cesium bismuth bromide perovskite, structure relaxed with r2SCAN+rVV10; r2SCAN+rVV10 with independent particles and HSE06's gap, where absorption reaches 1 per μm; calculated optical bandgap (E_g^opt): 3.19 eV [experiment: band gap 2.5 eV]
CsGeB3O7 (Pna21), on the r2SCAN structure; r2SCAN with independent particles and HSE06's gap, where absorption reaches 1 per μm; calculated optical bandgap (E_g^opt): 7.31 eV [experiment: band gap 5.76 eV]